Calculated properties

Calculations on 4H-SiC (space group P6₃mc) in which Al replaces 2.78% of the C atoms (1.3×10²¹ cm⁻³) (periodic neutral impurity centers of 3m symmetry, pseudo-cubic site with a first shell of 4 Si, pristine r2SCAN lattice vectors, non-SOC calculation) with LAK on r2SCAN geometries (remark: not checked against measurements; another form is close in energy, and other methods may prefer it) yield a calculated E$_g$(doped) − E$_g$(undoped), taken between host-like band edges of 0.223 eV.